Computed values

## Sr₃CaSc₂Ag₈Ge₆ (Fmm2, no. 42)
hybrid DFT (HSE06) results
remark: doubtful: it includes the strain energy of another functional's geometry
energy of mixing from Ca2ScAg4Ge3 and Sr2ScAg4Ge3 in the P-4m2 structure: 1.994 meV/atom